Calculated properties

1. Li₃As [P6₃/mmc]: TASK electron effective mass m* 0.31 m0
2. VNbCN [R3m]: r²SCAN E_f -0.89 eV atom⁻¹